First-principles data

## orthorhombic CoCu₂Al₃ in Fmm2
DFT-PBEsol results
volume per atom: 13.4 Å³ per atom

## TiTaVSi6 in P2, +1% biaxial strain in the (100) plane
PET-MAD-S 1.6 (machine-learned potential) results
volume per atom: 13.7 Å³ per atom